First-principles data

Calculations on the initial uptake of TaCl5 after the inhibitor (dimethylamino)trimethylsilane (100 Pa; a layer with a one-molecule gap in each cell wherever it stays) on bare Mo(110) versus amorphous SiO2 with 4.1 OH per nm² (precursor at 10 Pa) with transition-state theory on r²SCAN+rVV10 (no better than guessing on published processes) (remark: this method missed its lab check on sticking probabilities; first steps on ideal surfaces, not a film's selectivity; one patch of a glass that a learned potential made; the slab has a lower form; this approach missed its lab check on selectivity; uptake on Mo(110) may be too high) yield a decadic logarithm of the uptake rate ratio r(Mo(110))/r(SiO₂) at 250 °C of 4.4.